Simulation summary

NbZrCN (R3m), on the lattice of VZrCN | PET-OMat-S (machine-learned potential) (remark: without LO-TO splitting) | ω_max(Γ) 686 1/cm
Zr2WSi2 (P4/mbm) | PET-OMat-S (machine-learned potential) (remark: without LO-TO splitting) | ω_max(Γ) 435 1/cm
Be2Mg2STe3 (P-4m2) | MACE-MPA-0+D3(BJ) (machine-learned potential) (remark: without LO-TO splitting) | ω_max(Γ) 482 1/cm
InGaAl4P2Bi4 (Cm) | rev-vdW-DF2 (remark: without LO-TO splitting) | ω_max(Γ) 408 1/cm